Calculated properties

Crystal  Case  Theory  Remark  ΔE<sub>seg</sub> for the lowest-energy segregation site, bulk MoSi<sub>2</sub> substitutional reference (negative = attractive) [eV]
P substituting for Si at the coincidence interface of tetragonal MoSi<sub>2</sub>(110) with N-terminated TiN(111)  one solute atom per 0.71 nm², matched at 4:9 surface cells, rotated by 0.1°, TiN strained by 0.9% and 0.6%  RPBE  not checked against measurements; an idealized interface, with no sites tried inside the TiN  -0.51